First-principles data

Formula; Space group; System; Method; Remark; Result
initially bare Cu(110), then modified (added N: 2.8 per nm²); -; recoil ejection of N from the surface, kick along the outward normal to the N atom, which has 4 N-Cu bonds to the surface and lies 0.02 Å below the highest atom, 0.72 nm² cell at 0 K, one trajectory after a recoil of 5.247 eV; r2SCAN molecular dynamics; -; "maximum restoring force on the N atom 3.24 eV/Å; displacement of N along the outward surface normal at the maximum restoring force 1.33 Å; trajectory angle to the surface normal upon detachment of the nitrogen 0 deg; tangential kinetic energy of the nitrogen atom as it breaks free of the surface 0.00 eV; substrate kinetic energy as the nitrogen atom escapes from the surface 0.25 eV; maximum slab-atom displacement d_max as the N clears the surface 0.36 Å"
ZnO (zinc oxide); -; nearest-neighbor Cu_Zn–Sn_Zn pair, energetically preferred configuration in each charge state; HSE06; not checked against measurements; "V_rel (q = +2, E_F = VBM) 12.1 Å^3; V_rel (q = +2, E_F = CBM) 17.2 Å^3; slope of defect formation energy vs. (001) biaxial tensile strain, charge state +2, Fermi level at VBM -149 meV/%; lowest slope of formation energy vs. tensile strain among defect orientations, uniaxial stress along [100], charge +2, Fermi level at the valence band maximum -49 meV/%; strain coefficient of the formation energy (tension positive) for uniaxial loading along [100] with free lateral relaxation, most positive over orientations, charge +2, Fermi level at E_V -30 meV/%"
a Ga dangling bond (backed by three N) near the interface of HfO2 on GaN(0001); -; 0.7 Å into the GaN from interface 1, the Ga face, (0001), of GaN against HfO2, total charge 0, reaction: Ga• + H2O → Ga-OH + H; r2SCAN+rVV10; "one path at one site in one model; the released atom ends up bonded, not free; a doubtful saddle; no saddle lies above both ends; not checked against measurements"; ΔE_TS vs. DB⁰ + H₂O(g) -0.07 eV
hydroxylated α-cristobalite SiO₂(101) (single silanols, 4.9 OH/nm²); -; "band of the Si-O stretch of OH bonded to Si (mixed with the bend of OH bonded to Si; motion of the slab's own bonds; 5 modes per cell) at the reacting site before the step O-H* + RuCp2 → O-Ru(C5H5)* + CpH, computational cell 1.6 nm² in area"; PBEsol; -; average length of the stretching bonds 1.641 Å
gaseous SiH(NMe2)2; -; name: bis(dimethylamido)hydridosilicon; binary-encounter-Bethe (BEB) theory on G0W0 levels//ωB97X-D3(BJ); not checked against measurements; electron energy at which the ionization cross section peaks 70 eV
amorphous In-Ga oxide (In:Ga = 3:1); -; O atom (bonded to 3 In at 2.03 to 2.16 Å), defect-free, quenched sample 7; LAK on r2SCAN geometries; "such values missed their lab check; a learned potential made the glass"; oxygen-17 quadrupolar coupling C_Q 5.90 MHz
reaction SiH3CH3* → CH3* + SiH3* on Ni/Si-terminated NiSi(111) precovered with 1.9 (EtCp) per nm²; -; slab area 1.54 × 10⁻¹⁴ cm² per cell; r2SCAN+rVV10//rev-vdW-DF2; "the same calculation in rev-vdW-DF2 missed its lab check on clean surfaces' barriers; only an estimate, as no saddle converged"; "E_a from the adsorbed reactant 0.82 eV; reverse activation barrier from the separately adsorbed products 2.11 eV; transition-state energy relative to the gas-phase reactant 0.40 eV"
ordered Mg₀.₅Zn₀.₅O; Pmc2₁; Li_Zn defect, atomically ordered alloy, each species in equilibrium with its pure elemental phase; HSE06; "a lower state may be missing; not checked against measurements"; "formation energy for E_F in the middle of the band gap 0.72 eV; lowest-formation-energy charge state at midgap -1 e; formation energy at the VBM for charge state +1 1.49 eV; formation energy at the VBM for charge state 0 1.98 eV; formation energy at the VBM for charge state -1 2.65 eV"
solid Hg(S2CNMe2)2; -; molecular crystal, space group C2/c, 2 formula units per primitive cell; r2SCAN-D4//rev-vdW-DF2; "the same calculation in rev-vdW-DF2 missed its lab check on differences between like compounds; melting and decomposition are ignored; this method overstates metal-organics' vapor pressures, on average over tenfold; the molecule's bonding changes as it leaves the crystal; a very soft mode may overstate the entropy and pressure"; "vapour pressure at 25 °C expressed as log₁₀(p/Pa) -7.4; vapour pressure at 175 °C expressed as log₁₀(p/Pa) 1.2; vapour pressure at 225 °C expressed as log₁₀(p/Pa) 2.9; vapour pressure at 275 °C expressed as log₁₀(p/Pa) 4.3; sublimation temperature T_sub at a vapour pressure of 1 mmHg 473 K"
a-InGaZnO (In:Ga:Zn = 1:3:6); -; O atom (bonded to 1 In, 1 Ga and 1 Zn at 1.82 to 2.12 Å) (the lower in coupling of 2 such), melt-quench model no. 8, without defects; r2SCAN with semicore states; "such values missed their lab check; a learned potential made the glass"; oxygen-17 quadrupolar coupling C_Q -4.39 MHz
Ni₂Si (nickel silicide); Pnma; copper diffusion by exchange with a vacancy, Ni-substitutional, in a pair with V_Ni, axes chosen so that c > a > b, rich limits at Δμ_i = 0 or zero vacancy formation energy, whichever is reached first, without other compounds; PBEsol on r2SCAN geometries; "the same calculation in r2SCAN missed its lab check; diffusion in real samples may be far faster"; "Q with thermal equilibrium vacancies (Ni-rich limit) 2.44 eV; Q with thermal equilibrium vacancies (Si-rich limit) 1.50 eV"
Hf(NMe2)4 adsorbed on AlN(10-10), with one NH2 on each top Al and one H on each top N; -; coverage 1.08 × 10¹⁴ cm⁻², molecular state; HSE06-D3//r2SCAN+rVV10; not checked against measurements; ΔE_ads (negative means binding) -1.14 eV
a-InGaZnO (In:Ga:Zn = 3:2:1); -; "In atom (bonded to 6 O; 3.84 Å from the defect) at an O vacancy holding one H (charge +1; as H on metal; the missing O was bonded to 1 Ga and 3 Zn; nearest metals Ga at 1.8 Å, Zn at 2.1 Å, Zn at 2.4 Å, Zn at 2.5 Å and In at 3.2 Å)"; LAK on r2SCAN geometries; "such values missed their lab check, which had only other elements; a learned potential made the glass"; indium-115 quadrupolar coupling C_Q 258 MHz
β-Si3N4(0001) with 6.0 NH2 and 6.0 NH per nm²; -; band of the scissor of NH2 bonded to Si (4 modes per cell) at the reacting site before the step Ru(chd)(CO)3 → Ru(chd)(CO)2* + CO (chd = 1,3-cyclohexadiene), 1.5 nm² cell; PBEsol; such values missed their lab check in r2SCAN+rVV10; intensity-weighted harmonic frequency ΣI_iω_i/ΣI_i 1444 cm^-1
hafnon (HfSiO₄); -; nearest-neighbor Si_Hf–Vac_O pair, charge -1, spin 1/2, about C1 symmetry, nucleus: O with 1 Si at 1.60 Å and 1 Hf at 2.06 Å, 2.42 Å from the atom with the most spin; r2SCAN on HSE06 geometries; -; "¹⁷O quadrupole coupling constant -3.13 MHz; atomic spin population (Voronoi partitioning) 0.037 electrons"
alpha-Al₂O₃; -; Mo_Al defect, total magnetic moment 2 μB for q = +1 and 3 μB for q = 0; HSE06; such energies were too low in their lab check; "vertical emission energy for recombination of a conduction band electron with the defect in charge state +1 3.55 eV; vertical electron photoionization energy of the defect in charge state 0 5.76 eV; vertical transition energy for radiative hole capture, initial charge state 0 2.36 eV; optical ionization energy (vertical) for hole detrapping from charge +1 4.56 eV"